Calculated properties

DFT-r2SCAN predicts that NbNi12Ga3 [P4/mmm] has an unscreened plasma frequency of 2.23 eV, an RMS Fermi velocity of 2.09 ×10⁵ m/s, an electrical resistivity times electron MFP of 25.2 ×10⁻¹⁶ Ω m², a smallest principal plasma frequency of 1.61 eV, a maximum plasma frequency of 2.49 eV and a resistivity × MFP along the best axis of 20.4 ×10⁻¹⁶ Ω m².